Simulation summary

bond scission of adsorbed CH3CH that gives CH2CH* and H* on iridium (100)
functional: optB88-vdW//rev-vdW-DF2
remark: not checked against measurements
surface reaction energy ΔE, each adsorbate in its own cell: -0.34 eV